Calculated properties

LC-ωPBE-D3(BJ)/SMD//B3LYP-D4 run on H2O2/HCl-mediated oxidation of the Ge-Ge bond of Ge(GeH3)2(OH)-GeH3 (cluster model for Ge) in water, 1 mol dm⁻³ preassociated etchant, 3 further water molecules treated explicitly, oxidation in one elementary step (remark: this method missed its lab check; the change with temperature is unreliable; ωB97M-V's barriers for Ge and SiGe are far above those from measured etch rates) finished: log10 of the Eyring rate constant per bond (s⁻¹) at 80 °C and 1 M preassociated etchant = -10.0
r2SCAN-D4/SMD//B3LYP-D4 run on HF2⁻ attack on a SiH2(GeH3)-GeH3 cluster representing SiGe with Si–Ge bond rupture in aqueous medium, no extra explicit H2O, [etchant] = 1 M, associative mechanism (remark: this method missed its lab check; the change with temperature is unreliable; with so few waters the barrier may be far off; ωB97M-V's barriers for Ge and SiGe are far above those from measured etch rates) finished: common logarithm of the transition-state theory (TST) rate per bond per second in 1 molar etchant at 80 °C = 2.4
r2SCAN-D4/SMD//B3LYP-D4 run on aqueous oxidation of the Si-Si bond of SiH(OSiH3)2-SiH3 (a cluster model of silicon's native oxide) by H2SO5, 1 mol dm⁻³ preassociated etchant, 3 further water molecules treated explicitly, oxidation in one elementary step (remark: this method missed its lab check; the change with temperature is unreliable) finished: log10 of the Eyring rate constant per bond (s⁻¹) at 80 °C and 1 M preassociated etchant = -0.9, log10 of the Eyring rate constant per bond (s⁻¹) at 130 °C and 1 M preassociated etchant = -0.4
LC-ωPBE-D3(BJ)/SMD//B3LYP-D4 run on F⁻-mediated splitting of Hf(OH)3-OHf(OH)3 (HfO2 model cluster) at its Hf–O bond under aqueous conditions, 2 additional explicit water molecules, 1 M etchant, pathway in which the metal first binds the incoming group (remark: this method missed its lab check; the change with temperature is unreliable; the metal has fewer neighbors than in many solids, so may react far more easily than its film; the metal may hold too few waters; ωB97M-V's barriers on metals are below measured ones; forms with a further bridge, which can be much lower, were left out) finished: common logarithm of the transition-state theory (TST) rate per bond per second in 1 molar etchant at 80 °C = 4.5
ωB97M-V/C-PCM//B3LYP-D4 run on NH3-mediated Al–N bond scission in the AlN model cluster Al(OH)2(H2O)-NHAl(OH)2(H2O) in water, 3 additional explicit water molecules, 1 M etchant, pathway in which the metal first binds the incoming group (remark: this method missed its lab check; the change with temperature is unreliable; the metal has fewer neighbors than in many solids, so may react far more easily than its film; the metal may hold too few waters; ωB97M-V's barriers on metals are below measured ones; forms with a further bridge, which can be much lower, were left out) finished: common logarithm of the transition-state theory (TST) rate per bond per second in 1 molar etchant at 80 °C = 4.8
ωB97M-V/C-PCM//B3LYP-D4 run on the aqueous cleavage of the Si-O bond of SiF3-OSiH3 (a cluster model of SiO2) by water, 2 further explicit waters, in pure water, associative path (remark: this method missed its lab check; the change with temperature is unreliable) finished: common logarithm of the transition-state theory (TST) rate per bond per second in pure water at 80 °C = 6.1, common logarithm of the transition-state theory (TST) rate per bond per second in pure water at 160 °C = 5.6
PBE0-D3(BJ)/SMD//B3LYP-D4 run on breaking of the Si-N bond of the SiN_x model cluster Si(NHSiH3)2F-NHSiH3 by the H3PO4/H3O⁺ pair in water, explicit solvation by 3 extra waters, 1 molar etchant in preassociated form, associative channel (remark: this method missed its lab check; the change with temperature is unreliable; ωB97M-V's Si-N barriers are far below those from measured etch rates) finished: log10 of the Eyring rate constant per bond (s⁻¹) at 80 °C and 1 M preassociated etchant = 6.7, log10 of the Eyring rate constant per bond (s⁻¹) at 160 °C and 1 M preassociated etchant = 6.0
ωB97M-V/C-PCM//B3LYP-D4 run on the aqueous cleavage of the Sc-O bond of ScCl2(H2O)-OSc(OH)2(H2O) (a cluster model of Sc2O3) by acid hydrolysis with H3O⁺, 3 further explicit waters, etchant at 1 mol/L, hydrolysis (remark: this method missed its lab check; the change with temperature is unreliable; the metal has fewer neighbors than in many solids, so may react far more easily than its film; the metal may hold too few waters; ωB97M-V's barriers on metals are below measured ones; forms with a further bridge, which can be much lower, were left out) finished: common logarithm of the transition-state theory (TST) rate per bond per second in 1 molar etchant at 80 °C = 2.8, common logarithm of the transition-state theory (TST) rate per bond per second in 1 molar etchant at 160 °C = 4.5
PBE0-D3(BJ)/SMD//B3LYP-D4 run on wet chemical oxidation of the Si-Si bond in silicon (cluster model Si(SiH3)(OH)2-SiH3) by aqueous ClO⁻, etchant conc. 1 M, single-step oxidation, 3 added explicit H₂O (remark: this method missed its lab check; the change with temperature is unreliable; only the oxidant's O transfer was searched, and its Cl transfer may be much faster) finished: common logarithm of the transition-state theory (TST) rate per bond per second in 1 molar etchant at 80 °C = 4.4
ωB97M-V/C-PCM//B3LYP-D4 run on cleavage of the Si–F bond in the Si(SiH3)3–F cluster model of halogen-etched silicon by OH⁻ in aqueous solution, 6 additional explicit water molecules, 1 M etchant, associative mechanism (remark: this method missed its lab check; the change with temperature is unreliable) finished: common logarithm of the transition-state theory (TST) rate per bond per second in 1 molar etchant at 80 °C = 9.0
LC-ωPBE-D3(BJ)/SMD//B3LYP-D4 run on breaking of the Si-N bond of the SiN_x model cluster Si(NHSiH3)2(NH2)-NH2 by the HF/H3O⁺ pair in water, explicit solvation by 3 extra waters, 1 molar etchant in preassociated form, associative channel (remark: this method missed its lab check; rough, as its top isn't a saddle; ωB97M-V's Si-N barriers are far below those from measured etch rates) finished: log10 of the Eyring rate constant per bond (s⁻¹) at 25 °C and 1 M preassociated etchant = 5.6
r2SCAN-D4/SMD//B3LYP-D4 run on splitting of the silicon–hydrogen bond of SiH(SiH3)2–H (a cluster mimicking silicon) by HF dissolved in water, 2 additional explicit water molecules, 1 M etchant, associative mechanism (remark: this method missed its lab check; the change with temperature is unreliable) finished: common logarithm of the transition-state theory (TST) rate per bond per second in 1 molar etchant at 80 °C = -4.9